Computed values

Mo self-diffusion along the coincidence interface of Mo(110) with TiN(001), 12:10 supercell match, relative rotation 26.2°, with the strain (-1.9% and -4.1%) applied to TiN by DFT (r2SCAN) (remark: this method missed its lab check; an idealized interface) → energy required to form a Mo vacancy 1.63 eV, molybdenum self-interstitial formation energy 1.37 eV
Mo self-diffusion along the coincidence interface of Mo(110) with bcc Ta(110), matched at 9:8 surface cells, rotated by 19.5°, Ta strained by 1.1% and 1.1% by DFT (PBEsol) (remark: the same calculation in r2SCAN missed its lab check; an idealized interface; metastable, as the host can rebuild around the defect; an atom of the conductor has entered the other material) → energy required to form a Mo vacancy 1.97 eV
host-atom diffusion in bulk Mo by DFT (r2SCAN) (remark: this method missed its lab check) → energy required to form a Mo vacancy 3.06 eV, molybdenum self-interstitial formation energy 7.97 eV
Mo self-diffusion along the coincidence interface of Mo(110) with N-terminated wurtzite AlN(000-1), 6:5 supercell match, relative rotation 19.5°, with the strain (1.4% and -0.6%) applied to AlN by RPBE (remark: the same calculation in r2SCAN missed its lab check; an idealized interface) → energy required to form a Mo vacancy 0.50 eV, molybdenum self-interstitial formation energy 4.29 eV
Mo self-diffusion along the coincidence interface of Mo(110) with Si-terminated 3C-SiC(111), 6:5 supercell match, relative rotation 19.5°, with the strain (2.3% and 0.2%) applied to SiC by RPBE (remark: the same calculation in r2SCAN missed its lab check; an idealized interface) → energy required to form a Mo vacancy 1.03 eV, molybdenum self-interstitial formation energy 1.86 eV